Calculated properties

cubic In<sub>2</sub>O<sub>3</sub>, In-site Hf adjacent to In-site Mg, charge +1, spin 1/2, on the In site with 6 O at a mean 2.18 Å and the In site with 6 O at a mean 2.19 Å, about C1 symmetry, nucleus: In with 6 O at 2.12 to 2.29 Å, 2.29 Å from the atom with the most spin; DFT-HSE06; e²Qq/h of ¹¹⁵In: 186 MHz; EFG asymmetry parameter η: 0.51; Voronoi atomic spin population ρ: -0.005 electrons; site-projected net spin of s character (PAW sphere): -0.002 electrons; p-projected spin magnetization within the atom's PAW sphere: -0.004 electrons; atomic d spin population ρ<sub>d</sub> (PAW sphere): -0.001 electrons